Simulation summary

Crystal; Space group; Functional; Calculated band gap [eV]
Ra₂Nb₂O₇; Cmc2₁; HSE06 hybrid DFT; 4.38
K₂Na₄Sr₁₂O₁₅; P3̄m1; HSE06 hybrid DFT; 2.48